compound & case & theory & remark & d(Cl_ads–H_surf), shortest [angstrom] & d(Mo_ads–N_surf), shortest [angstrom] & height of the precursor Mo atom above the topmost heavy atom of the undisturbed layer [angstrom] & net Bader charge of the adsorbed molecule [e] \\
\hline
amorphous Si$_3$N$_4$ with 4.3 NH$_2$ and 4.3 NH per 100 Å² of surface & MoCl5 adsorbed on a full inhibitor layer of CF3COOH (bound by CF3COOH + NH2* → C2O2F3* + NH3; 3.4 per nm²), less one molecule per cell,, lateral cell area: 1.16 nm² & r2SCAN+rVV10 & one patch of a glass that a learned potential made; the slab has a lower form & 2.38 & 2.35 & -1.7 & -0.12 \\